ZrO₂:(Mg,Ta) in the polar Pca2₁ phase, on 6.25% and 12.5% of cation sites respectively, zero stress, one Zr₂₆Ta₄Mg₂O₆₄ special quasirandom structure (SQS) by r²SCAN (remark: not checked against measurements) => bulk modulus (Voigt–Reuss–Hill average) 185 GPa, polycrystalline shear modulus in the Hill approximation 99 GPa
the gas-phase reaction CoCp2 + SiCl(OSiH3)3 → CoCpCl + Si(OSiH3)3(cyclo[CHCHCHCHCH]), second reactant: a molecular model of a chloride; surface modeled: silica by ωB97X-D3(BJ) => length of the reacting Co–C bond in the first reactant 2.08 Å, Mayer bond order of the reacting Co-C bond in the first reactant 2.18, Hirshfeld charge of Co in the first reactant 0.12 e, length of the reacting Si–Cl bond in the second reactant 2.06 Å, Si–Cl Mayer bond order in the second reactant (reacting bond) 1.12, net atomic charge of the reacting Si in reactant 2 by Hirshfeld partitioning 0.57 e